First-principles data

r2SCAN+U gives Mg4Fe3SnP16O48 (P-1) a formation energy of -2.5 eV per atom.
DFT-r2SCAN predicts that the (001) surface of ruarsite (RuAsS) (P21/c) has a surface energy of 1.2 J/m².
r2SCAN+rVV10 gives the (10-11) surface plane of PdAu2Te6 (P-31m) a surface energy of 0.5 J/m².
r2SCAN+rVV10 predicts that the (104) surface plane of CsI5 (Cmcm) has a surface energy of 0.2 J/m².